Simulation summary

Q: What does PET-OMAD-S (machine-learned potential) give for monoclinic Bi2Sb6SeSTe10 in #6 (remark: doubtful: it includes the strain energy of another functional's geometry)?
A: The ΔH$_{mix}$ relative to BiSb$_3$SeTe$_5$ (R3m) and BiSb$_3$STe$_5$ (R3m) is 0.943 meV atom⁻¹.